Task: estimate the HLE17 result for ordered Be₂Si₀.₅Ge₀.₅ [#166].
Answer: density of states N(E) averaged over approximately EF ± 0.2 eV 0.092 states/eV per atom

Q: What does r2SCAN give for K1 Li1 O1 [#139]?
A: The minimum optical phonon frequency ω_min at the Γ point (imaginary modes negative) is 60.88 cm⁻¹.

Task: estimate the PET-OMat-S (machine-learned potential) result for Co1 Hf3 Ru2 [#123].
Answer: modulus of rigidity (Hill average) 80.22 GPa, E_Hill 209.0 GPa, stiffness matrix element C11 326.6 GPa, stiffness matrix element C12 107.1 GPa, stiffness matrix element C13 112.3 GPa and stiffness matrix element C33 275.0 GPa

Task: estimate the GFN1-xTB (tight binding) result for zinc-blende indium phosphide [#216] (shear strain of +3.6% between the [001] and [110] directions).
Answer: elastic strain energy 3.622 meV/atom and shearing stress 1.213 GPa

Q: What does PBEsol give for Ca2SnSe3 [P-3m1]?
A: The stiffness matrix element C13 is 38.75 GPa, the stiffness matrix element C33 is 86.22 GPa, the stiffness matrix element C44 is 43.67 GPa, the Poisson's ratio νH in the Hill approximation is 0.251, the speed of sound (longitudinal, polycrystalline) is 4.522 km s⁻¹ and the shear sound speed (polycrystalline) is 2.608 km s⁻¹.

Q: What does PBEsol+DMFT give for HfNbBN [R3m] (on the lattice of HfNbCN)?
A: The largest local d moment surviving at long times in the paramagnet is 0.000 μB, the maximum short-time (τ = 0) d-shell moment is 1.654 μB and the quasiparticle mass renormalization is 1.039.

Task: estimate the r2SCAN result for CaHfPt2Al [I-4m2].
Answer: ρph(300 K) in the ab plane 36.57 μΩ-cm, phonon-limited resistivity along the c axis at room temperature 46.08 μΩ-cm, λep 0.504 and 300 K electron mean free path 3.959 nm

Task: estimate the PET-OMat-S (machine-learned potential) result for CuAgCdSnS2Te2 [C2].
Answer: bulk modulus B0 45 GPa